First-principles data

With r2SCAN+rVV10, we obtain for a (102)-oriented surface of Sc₂Te₃ (scandium sesquitelluride) (space group Fddd, #70) a surface energy of 0.59 J/m².